Calculated properties

1. Fe₂Pt₃Ni (101) surface (P4/mmm), 10.4 Å film: PBEsol+DMFT largest local d moment surviving at long times in the paramagnet 2.845 Bohr magnetons, largest instantaneous d-shell moment m_inst 2.988 Bohr magnetons
2. Fe₄CoPd₂Ni (I4/mmm): PBEsol+DMFT largest local d moment surviving at long times in the paramagnet 2.387 Bohr magnetons, largest instantaneous d-shell moment m_inst 2.676 Bohr magnetons